r²SCAN run on RuPt7 [Fm-3m, no. 225] finished: density of states at the Fermi energy = 1.49 per eV per atom
r²SCAN run on CaLa2Pd [Pnma, no. 62] finished: density of states at the Fermi energy = 0.73 per eV per atom
r²SCAN run on Fe4Ir15Pd [P4/mmm, no. 123] finished: density of states at the Fermi energy = 0.93 per eV per atom
r²SCAN run on Ru3PtAl4 [R-3m] finished: density of states at the Fermi energy = 0.27 per eV per atom
r²SCAN run on La2Pt4AgAs3 [P-4m2, no. 115] finished: density of states at the Fermi energy = 0.49 per eV per atom
r²SCAN run on K2Mg5Sn3 [I4/mmm, no. 139] finished: density of states at the Fermi energy = 0.29 per eV per atom
r²SCAN run on HfTi2Al [Cmcm, no. 63] finished: density of states at the Fermi energy = 0.36 per eV per atom
r²SCAN run on Pd3Ge [Pnma, no. 62] finished: density of states at the Fermi energy = 0.19 per eV per atom